Simulation summary

According to rev-vdW-DF2, an ordered monolayer of the thiol C11H25NS (R-SH → RS* + ½ H2, R = 11-aminoundecyl) on bare Ir(111) (5.24 molecules per nm², 1 per cell) (remark: this kind of calculation missed its lab check; such tilts were far too large) has an off-normal tilt of the molecular chains of 4 degrees.

At the transition-state theory on rev-vdW-DF2//r2SCAN+rVV10 level, the etch step (*Ge)SiHF2 → *GeH + SiF2(g) (SiF2 leaving) on H-covered Ge(111) with one adatom bound to each topmost Ge (supercell cross-section 1.25 nm²) (remark: r2SCAN+rVV10 missed its lab check on barriers) shows a log (base 10) of the elementary rate constant for barrier crossing, in 1/s, at a temperature of 25 °C of -23.2, a log (base 10) of the elementary rate constant for barrier crossing, in 1/s, at a temperature of 250 °C of -7.6 and a log (base 10) of the elementary rate constant for barrier crossing, in 1/s, at a temperature of 600 °C of 0.7.

According to LAK ΔSCF on r2SCAN geometries, the O atom (of those within 4 Å) whose 1s level changes most at an O vacancy holding one H (charge +1) in underdense amorphous InGaZnO4 of density 4.75 g/cm³ (remark: not checked against measurements; a learned potential made the glass; without the cell's charged background, about 0.2 eV higher per unit of positive charge; some sites include a lasting rearrangement of the glass) has an average O 1s chemical shift from the mean oxygen binding energy in the defect-free film (24 sites) of 0.27 eV, a shift in O 1s core-electron binding energy (ΔCEBE) from the O average of the film without defects, minimum of 24 sites of -0.32 eV and a highest O 1s core-level shift among 24 sites, relative to the mean O 1s binding energy of the defect-free film of 0.83 eV.

According to harmonic transition-state theory on optB88-vdW//rev-vdW-DF2, fluorine transfer to the surface (WF6* → WF5* + F*) on tetragonal WSi2(112) with Si termination and an initial F adatom density of 14.5 nm⁻² (cell cross-section 1.24 nm^2) (remark: the same calculation in rev-vdW-DF2 missed its lab check on clean surfaces' barriers; the barrier may be too high, as the path starts above the reactants' lowest state; the surface itself rearranges; counts from the reactant's rearranged layer; the top may be too high, as its layer is in a higher form than the reactant's; may include a further rebuilding of the surface; no saddle, and the path may rise further; may be too fast, as any rise to the separated fragments isn't counted) has a log10 of the probability of reaction per impinging gas molecule at 300 °C, provided the layer does not block it of -9.0.

According to DFT-r2SCAN, the 13 non-hydroxyl O atoms (those within 4 Å of the defect) at interstitial H (charge -1; as a hydroxyl; nearest metals Ga at 2.5 Å, Zn at 2.5 Å, Zn at 2.5 Å, Zn at 2.6 Å and Ga at 2.7 Å) in amorphous Ga-Zn-O with Ga:Zn = 2:1 (remark: not checked against measurements; a learned potential made the glass; metals trap two of the electrons; includes a lasting rearrangement of the glass; without the cell's charged background, about 0.2 eV higher per unit of positive charge) has an average initial-state O 1s BE shift vs. the same atoms in the defect-free cell of 0.02 eV.

At the DFT-HSE06 level, a chromium substitutional on titanium in anatase (titania) (charge +1, spin 1/2, about Cs symmetry, nucleus: Ti with 6 O at 1.87 to 2.02 Å, 3.0 Å from the atom with the most spin, mean of 2 alike) (remark: hardly checked against measurements for such a metal) shows an isotropic part of the ⁴⁷Ti hyperfine tensor of -6.69 MHz and an A_dip(⁴⁷Ti) (A∥ = A_iso + 2A_dip) of -0.59 MHz.

At the DFT-r2SCAN level, a germanium substitutional on silicon in sinoite (disilicon dinitride oxide) (M_tot = 1 μ_B at q = -1, M_tot = 0 μ_B at q = -2) (remark: one charge is never the lowest (negative U); it has rearranged away from the named sites; the same atoms are lower as another defect; such values missed their lab check) shows a lattice relaxation energy in charge state -1, starting from the relaxed structure of charge state -2 of 2.19 eV and a lattice relaxation energy in charge state -2, starting from the relaxed structure of charge state -1 of 1.93 eV.

According to harmonic transition-state theory on rev-vdW-DF2, Si3H8(ads) → SiH3SiH2SiH2(ads) + H(ads) on Mo3Si(110) (Si termination, Si precoverage 8.9 nm⁻²) (cell cross-section 1.35 nm^2) (remark: this method missed its lab check on clean surfaces' barriers) has a log10 of the forward rate coefficient in s⁻¹ at 200 °C of 7.2, a log10 of the forward rate coefficient in s⁻¹ at 300 °C of 7.8, a log10 of the forward rate coefficient in s⁻¹ at 400 °C of 8.3, a log10 of the reverse reaction rate per site in s⁻¹ at unit coverages and 300 °C of 1.6 and a log10 of the reactive sticking coefficient at 300 °C of -3.6.

According to DFT-PBEsol, a single Bi adatom supported on a MoTe2 monolayer sheet (remark: the same calculation in r2SCAN+rVV10 missed its lab check on barriers; a closer site of lower spin may have been missed) has an Ed (hopping, easiest direction) of 0.102 eV.

At the DD-PBE0 level, Cl on O's site in amorphous In-Ga oxide (In:Ga = 3:1) (mean over sites) (remark: a learned potential made the glass; not checked against measurements; the sites that gave a value needn't be typical) shows a ΔE_rxn of O vacancy filling (½Cl2 reference, charge 0 → +1, EF = EC, negative when favored) of -1.52 eV.

At the rev-vdW-DF2 level, the reaction Zr(MeCp)2* + H* → Zr(MeCp)* + MeCpH* on Si-terminated ZrSi2(021) (axes c < a < b) (MeCpH: 1-methylcyclopentadiene) (remark: this method missed its lab check; the saddle is only one stage's, and another may be higher; DFT didn't follow the whole path) shows a reaction barrier referenced to the separately adsorbed reactants of 2.19 eV.

At the HSE06 ΔSCF on r2SCAN+rVV10 geometries level, a Br atom (no bond to the surface; accepting 2 H bonds from N, accepting 2 H bonds from O) of reacted HBr (split into Br (with no bond to the surface) and H (on O)) on AlN(10-10) with coadsorbed OH and H, one on each first-layer Al and N atom, respectively (adsorbed at a surface density of 1.08 × 10¹⁴ per cm²) (remark: not checked against measurements; the surface is metastable, as it has a lower form; other products may be lower) shows an EB(Br 3d5/2) − EB(Br 3d5/2, Br bonded to H in HBr gas) of -4.48 eV.

According to DFT-r2SCAN, an O atom (bonded to 3 Ga; 3.92 Å from the defect) at an O vacancy holding one H (charge -1; as H on metal; the missing O was bonded to 3 Ga; nearest metals Ga at 1.4 Å, Ga at 1.5 Å, Ga at 2.6 Å, Ga at 2.8 Å and Ga at 3.4 Å) in a-Ga2O3 (remark: such values missed their lab check; a learned potential made the glass; the structure isn't a minimum in HSE06; metals trap two of the electrons) has a ¹⁷O quadrupole coupling constant (C_Q) of -4.53 MHz and an asymmetry parameter of the nuclear quadrupole interaction of 0.83.

According to DFT-r2SCAN, an O vacancy near the o-HfO2(100)/a-SiO2 interface (at a depth of 0.3 Å in orthorhombic HfO2, measured from interface 1) (remark: one site in one model; a metastable level in HSE06; includes a wider rearrangement of the stack; the same calculation in HSE06 missed its lab check) has a position of the +2/+1 level above the valence-band top of orthorhombic HfO2 of 3.85 eV and a position of the +1/0 level above the valence-band top of orthorhombic HfO2 of 2.17 eV.

At the rev-vdW-DF2 level, the reaction Ni(acac)2* → Ni(CH3C(O)CHC(CH2)O)(acac)* + H* on Ni/Si-terminated NiSi(111) precovered with 2.6 N(CH3)2 per nm² (1.54 nm² cell, acac: acetylacetonate) (remark: this method missed its lab check on clean surfaces' barriers; a lower path, on which other bonds change too, may exist; only an estimate, as no saddle converged; it binds differently on the clean surface) shows a transition-state destabilization relative to the clean surface, both energies referenced to the gas (positive = less stable) of 2.60 eV.

According to DD-r2SCAN, a hafnium substitutional on aluminum in theta-aluminium oxide (Al site, CN = 6 (O), d_avg = 1.93 Å, M = 0 μB (q = +1), 1 μB (q = 0)) (remark: such values missed their lab check) has a free-to-bound emission linewidth at 0 K (hole capture in charge state 0) of 0.72 eV.